Task: estimate the r²SCAN result for tungsten at the Σ7 (321)[-111] symmetric tilt grain boundary in fcc iridium (one solute atom per 0.83 nm²) (remark: this method missed its lab check).
Answer: minimum segregation energy over all sites, relative to a substitutional site in bulk Ir (negative if bound) -0.01 eV